Task: estimate the r²SCAN+rVV10 result for N,N-dimethylaniline adsorbed on amorphous Si3N4 with 4.3 NH2 and 4.3 NH per nm² (1.16 nm² cell) (remark: one patch of a glass that a learned potential made; the reference surface relaxed to a lower form; the slab has a lower form).
Answer: change in the cell's dipole moment on adsorption (positive if its positive end points outward) -0.06 e Å, zero-point correction to the adsorption energy 0.03 eV and harmonic entropy of adsorption (250 °C, 1 bar) -179 J/(mol K)

Task: estimate the r2SCAN result for an In atom (bonded to 5 O; 2.24 Å from the defect) at an O vacancy (charge +2; the missing O was bonded to 1 In, 1 Ga and 1 Zn; nearest metals In at 2.2 Å, Zn at 2.7 Å, Ga at 2.8 Å, Zn at 3.0 Å and Zn at 3.2 Å) in low-density non-crystalline InGaZnO4 (mass density 5.24 g/cm³) (remark: such values missed their lab check, which had only other elements; a learned potential made the glass).
Answer: quadrupole coupling C_Q of ¹¹⁵In 328 MHz and field-gradient asymmetry η 0.16

Q: What does transition-state theory on rev-vdW-DF2//r²SCAN+rVV10 give for the reaction BH3(g) → BH2* + H* (dissociative adsorption; BH2 goes to the Ge atom and H to the Sn atom) at neighbouring atoms of two dimers in one row (bare Ge and bare Sn) on clean Ge(001) 2×1 (cell cross-section 2.56 nm² parallel to the surface) (remark: r2SCAN+rVV10 missed its lab check on barriers; a higher saddle may lie on the way)?
A: The log10 of the rate of crossing the barrier in s⁻¹ (from the gas at 1 Torr, per free site, 300 °C) is 4.0, the log10 of the rate of crossing the barrier in s⁻¹ (from the gas at 1 Torr, per free site, 400 °C) is 3.8, the log10 of the rate of crossing the barrier in s⁻¹ (from the gas at 1 Torr, per free site, 500 °C) is 3.6, the log10 of the rate constant of crossing the barrier in s⁻¹ (from the adsorbed state, 300 °C) is 5.0, the log10 of the rate constant of crossing the barrier in s⁻¹ (from the adsorbed state, 400 °C) is 6.2 and the log10 of the rate constant of crossing the barrier in s⁻¹ (from the adsorbed state, 500 °C) is 7.2.

Task: estimate the r²SCAN+rVV10 result for the reaction [C2H3O2]* + HfCpCl3 → Cl* + [C2H3O2]Hf(C5H5)Cl2* (HfCpCl3 = trichloro(cyclopentadienyl)hafnium) at a full inhibitor layer of acetic acid (bound by AcOH → C2H3O2* + ½ H2; 7.6 per nm²), less one molecule per cell, on bare Ru(0001) (1.57 nm² cell).
Answer: reacting Hf-O distance at the transition state 2.02 Å, reacting Hf-Cl distance at the transition state 3.09 Å and reacting Cl-Ru distance at the transition state 2.63 Å

Q: What does transition-state theory with Eckart tunneling on ωB97M-V//ωB97X-D3(BJ) give for the homogeneous gas-phase silylation step TaBr5 + SiH2Cl2 → Ta(SiHCl2)Br4 + HBr (remark: not checked against measurements)?
A: The log10 of the rate constant in cm³ molecule⁻¹ s⁻¹ (100 °C, high-pressure limit) is -34.5, the log10 of the rate constant in cm³ molecule⁻¹ s⁻¹ (200 °C, high-pressure limit) is -30.3, the log10 of the rate constant in cm³ molecule⁻¹ s⁻¹ (300 °C, high-pressure limit) is -27.5 and the log10 of the rate constant in cm³ molecule⁻¹ s⁻¹ (400 °C, high-pressure limit) is -25.6.

Task: estimate the r²SCAN+rVV10 result for Mo_n (n = 4) on an α-cristobalite SiO2(101) slab with 4.9 surface Si-H bonds per nm² (lowest-energy 2D structure, lying flat) (remark: the flat form may be barely stable, or a saddle; the flat form isn't level).
Answer: shortest Mo-Mo distance within the cluster 2.10 Å, shortest distance to a surface H atom 2.28 Å, net Bader charge on the cluster 0.18 e, net Hirshfeld spin moment on the cluster 0.1 μB and adhesion energy against the free cluster frozen in this shape (positive if bound) 0.84 eV

Task: estimate the PBEsol result for molybdenum substituting for silicon at the (211) twin boundary in C11b MoSi2 (antisite atoms at a planar density of 1 per 0.85 nm²) (remark: not checked against measurements).
Answer: Rice-Wang change in the work of separation per antisite atom (negative if embrittling) (antisite atom at its most stable site on either fracture surface) 0.28 eV

Q: What does LAK on r²SCAN geometries give for an O atom (bonded to 4 Zn; 3.51 Å from the defect) at an O vacancy (charge 0; the missing O was bonded to 1 In and 3 Zn; nearest metals Zn at 1.6 Å, Zn at 1.8 Å, In at 1.9 Å, Zn at 3.1 Å and Zn at 3.2 Å) in amorphous In-Zn-O with In:Zn = 1:3 (remark: such values missed their lab check; a learned potential made the glass; it may ionize in a larger cell)?
A: The quadrupole coupling C_Q of ¹⁷O is -3.17 MHz.

Q: What does PBEsol ΔSCF on r²SCAN geometries give for the mean line of the regular O atoms 3 to 5.5 Å from the metal in the amorphous HfO2 in a stack of amorphous HfO2 film with Ti3AlC(001) top and bottom electrodes (remark: one small model of the interface; the oxide's binding energies are probably too high)?
A: The core-level O 1s binding energy (from the Fermi level, calibrated to one measured line) is 531.46 eV.

Task: estimate the r²SCAN with HSE06 band edges result for a Ga atom occupying an Al lattice site in monoclinic ordered Sc0.125Al0.875N (space group Cm, no. 8) (alloy with ordered site occupancy, 2a crystallographic site with 4 adjacent nitrogen atoms, 1.91 Å away on average).
Answer: only stable charge 0.00 e

Q: What does r²SCAN ΔSCF on r²SCAN+rVV10 geometries give for a C atom (in C2H6Ga; bonded to 3 H and Ga; one of 2 alike) of reacted GaMe3 (split into C2H6Ga (on Ni) and CH3 (on Al and Ni)) on bare, unpassivated (110) NiAl (at a coverage of 1.08/nm²) (remark: its lab check passed, but had no case like this; other products may be lower)?
A: The core-level C 1s binding energy (from the Fermi level, calibrated to one measured line) is 283.26 eV.

Task: estimate the r²SCAN+rVV10 result for the reaction Ta-N + HF → Ta-F + H-N of one molecule with one Ta-N bond in amorphous Ta3N5 (at one 1.96 Å bond picked for a low transition state, with the attacked Ta bonded to 5 N, and the leaving N to 3 Ta at angles of 98° and 151° to the bond, in the product) (remark: a learned potential made the glass; other bonds change too; the molecule falls apart with no barrier; the attacked bond doesn't fully break).
Answer: distance from the attacked Ta to the leaving N 2.10 Å, distance from the attacked Ta to the molecule's F 2.01 Å, distance from the molecule's F to the transferred H 2.02 Å and distance from the leaving N to the transferred H 1.04 Å

Task: estimate the PBEsol result for w-GaN:B with B at 4.17% of cation sites ((0001) epitaxial film, biaxial strain of +2%, alloy modelled by one Ga46B2N48 SQS, spatially uniform P reversal passing through hexagonal BN-like layers) (remark: the same calculation in r2SCAN+rVV10 missed its lab check; real films switch at far lower fields).
Answer: intrinsic coercive field from the path's steepest slope (forward) 36.6 MV/cm and intrinsic coercive field from the path's steepest slope (backward) 36.6 MV/cm

Task: estimate the HSE06 result for Ag on Si's site in diamond cubic Si (space group Fd-3m) (charge -2, spin 1/2, about C1 symmetry, nucleus: Si with 4 Si at 2.36 to 2.37 Å, 3.85 Å from the atom with the most spin).
Answer: net spin on the atom (in its Voronoi cell) 0.034 electrons, net s spin on the atom (in its PAW sphere) 0.004 electrons, net p spin on the atom (in its PAW sphere) 0.012 electrons and net d spin on the atom (in its PAW sphere) 0.001 electrons

Task: estimate the r²SCAN+rVV10 with HSE06 band edges result for a S atom occupying a N lattice site in hexagonal BN (remark: this method missed its lab check on levels).
Answer: zero phonon line (hole capture at charge 0) 3.89 eV, relaxation energy (hole capture at charge 0) 0.61 eV, mean phonon energy (hole capture at charge 0) 97 meV, lower bound on the Huang Rhys factor (hole capture at charge 0) 6.3, classical barrier to nonradiative capture (hole capture at charge 0) 4.45 eV and emission width at 300 K (hole capture at charge 0) 0.58 eV

Q: What does ωB97M-V//r²SCAN+rVV10 give for the reaction N-H* + Hf(NMe2)4 → N-Hf(NMe2)3* + HNMe2 (Hf(NMe2)4 = tetrakis(dimethylamido)hafnium) on amorphous Si2N2O with 1.7 NH2, 3.4 OH and 3.4 NH per nm² (1.18 nm² cell) (remark: r2SCAN+rVV10 missed its lab check on barriers; crowded by its periodic images; its edge-sharing tetrahedra may be unusually reactive; one patch of a glass that a learned potential made; the adsorbed molecule has a nearly broken bond; the saddle may be that of another motion; the slab has a lower form)?
A: The activation barrier (from the adsorbed state) is 0.62 eV.

Task: estimate the r²SCAN-D4//ωB97X-D3(BJ) result for the gas-phase dissociative electron attachment e⁻ + SiH(NHtBu) → SiH + NHtBu⁻ (remark: not checked against measurements).
Answer: thermochemical threshold energy at 0 K 3.51 eV

Q: What does r²SCAN+rVV10 give for a P atom (bonded to 3 Rh of the surface) of reacted PCl3 (split into P (on Rh) and 3 × Cl (on Rh)) on adsorbate-free Rh(111) (at a coverage of 1.01/nm²) (remark: other products may be lower)?
A: The shortest bond length P-Rh (to the surface) is 2.21 Å, the longest bond length P-Rh (to the surface) is 2.29 Å and the height above the adsorbate-free surface's top heavy atom is 1.7 Å.

Q: What does r²SCAN+rVV10//rev-vdW-DF2 give for the reaction SiH2Cl2* → SiHCl2* + H* on Si-terminated TiSi(210) (axes b < c < a) (remark: the same calculation in rev-vdW-DF2 missed its lab check; it probably has a faster way to split)?
A: The activation barrier from the adsorbed reactant is 0.03 eV and the energy of the transition state relative to the gas-phase reactant is -1.45 eV.

Q: What does ωB97M(2) with measured sublimation enthalpies and rev-vdW-DF2's formation energy of the solid give for the reaction Ti(N(CH3)2)3Cp(g) + 4 AlH3(N(CH3)3)(g) → Al3Ti(s) + AlCp(g) + 4 N(CH3)3(g) + 3 HN(CH3)2(g) + 9/2 H2(g) (remark: the same calculation in ωB97M-V missed its lab check)?
A: The reaction enthalpy at 298 K is 1.86 eV.

Q: What does LAK on r²SCAN geometries give for an In atom (with a share of the trapped electrons; neighbours O at 2.09, 2.20 and 2.27 Å; nearest metal In at 3.09 Å; 1.62 Å from the defect) at an O vacancy (charge 0; the missing O was bonded to 4 In; nearest metals In at 1.6 Å, In at 2.1 Å, In at 2.1 Å and In at 2.7 Å) in amorphous form of In2O3 (remark: such values missed their lab check, which had only other elements; a learned potential made the glass; it may ionize in a larger cell; the sign means little, as η is near 1)?
A: The quadrupole coupling C_Q of ¹¹⁵In is -243 MHz and the field-gradient asymmetry η is 0.89.

Q: What does r²SCAN + Boltzmann transport with a constant mean free path give for hexagonal Lu6MoSb2 (space group P-62m, no. 189) (at the r2SCAN equilibrium geometry) (remark: not checked against measurements; without dispersion, so weakly bound layers or chains may lie too far apart)?
A: The transverse orbital magnetoresistance Δρ/ρ (averaged over three axes, with field times mean free path at 100 T nm) is 4.3 %, the transverse orbital magnetoresistance Δρ/ρ (averaged over three axes, with field times mean free path at 1000 T nm) is 170 %, the longitudinal orbital magnetoresistance Δρ/ρ (averaged over three axes, with field times mean free path at 100 T nm) is 1.6 % and the longitudinal orbital magnetoresistance Δρ/ρ (averaged over three axes, with field times mean free path at 1000 T nm) is 28 %.

Q: What does r²SCAN on r²SCAN+rVV10 geometries give for a surface Ge atom (bonded to 2 Ge, and to 2 O of the adsorbate; 0.6 Å below the adsorbate-free surface's top heavy atom; one of 2 alike) beside reacted O3 (split into O (on Ge) and O2 (on Ge)) on unpassivated germanium (100) in the p(2×2) tilted-dimer structure (at a coverage of 0.78/nm²) (remark: other products may be lower)?
A: The Bader charge of Ge (ground state) is 0.94 e, the Bader charge of Ge (with the core hole, counting its charge) is 0.91 e and the range of the initial-state Ge 3d5/2 shifts over the like atoms (highest less lowest) is 0.07 eV.

Q: What does HSE06 give for 1T-HfSe2 (monolayer, free-standing), defect: Sb adatom (remark: such sites, shapes and spins missed their lab check)?
A: The net spin moment (charge -1) is 0.0 μB, the distance from the Sb atom to its nearest neighbour, Se (charge -1) is 2.58 Å, the height of the Sb atom above the sheet's outer atomic plane (charge -1) is 1.16 Å and the Bader charge of the Sb atom (charge -1) is -0.01 e.